{"compound": "[MoO2(C3H2O4)(C3H3O4)(OH)]2− in water", "system": "distorted octahedral, singlet, ligand bound by 3 carboxyl O, protonated at carboxyl O; ligand, in any protonation state: malonate", "method": "ωB97M-V/SMD//B3LYP-D4 with no outer waters", "intrinsic atomic orbital charge on Mo [e]": 1.85, "intrinsic atomic orbital charge on the C3H3O4 ligand [e]": -0.75, "intrinsic atomic orbital charge on the C3H2O4 ligand [e]": -1.39, "mean intrinsic atomic orbital charge per oxo ligand [e]": -0.64, "intrinsic atomic orbital charge on the hydroxide ligand [e]": -0.44, "intrinsic atomic orbital charge on the most positive H [e]": 0.395}